Computed values

gaseous Ru(CO)4(PF3)⁻, doublet, anion of: tetracarbonyl(trifluorophosphine)ruthenium
functional: ωB97X-D3(BJ)
widest C–Ru–P angle: 120 °

gaseous Ru(CO)4(PMe3)⁻, doublet, anion of: tetracarbonyl(trimethylphosphine)ruthenium
functional: ωB97X-D3(BJ)
remark: the ion is at best metastable
widest C–Ru–P angle: 118 °

gaseous Ru(CO)3(PMe3), name: tricarbonyl(trimethylphosphine)ruthenium
functional: ωB97X-D3(BJ)
widest C–Ru–P angle: 176 °